{"formula": "layer of O atoms on the Al/Cu-terminated (001) facet of η2-CuAl (lattice axes ordered b < c < a)", "case": "1.23 nm² cell", "xc": "r²SCAN+rVV10//rev-vdW-DF2", "remark": "not checked against measurements; the surface itself rearranges; lies above a mixture of thinner and denser layers in rev-vdW-DF2", "mean formation energy per adsorbate (4.1 per nm², against O2(g)) [eV]": -3.97}
{"formula": "outward H migration at the Al-terminated (110) surface of TiAl in its γ phase", "case": "indices of the four-atom cell, the most weakly bound atom of an adsorbed layer of 10.2 H atoms/nm² (7 per cell), with the others left on the surface, from its most stable site 2.15 to 5 Å deep to that up to 2.15 Å deep", "xc": "BEEF-vdW on rescaled rev-vdW-DF2 geometries", "remark": "not checked against measurements", "overall barrier (without zero-point energy) [eV]": 0.52}